compound	space group	method	result
Mn15Li6O32	C2/m	r²SCAN+U	largest atomic moment 3.38 μB; magnetisation 0.75 T; lead of parallel spins over the best other order -1 meV per magnetic atom
AlCr7VTa3	P3m1	r2SCAN meta-GGA	bulk modulus 234 GPa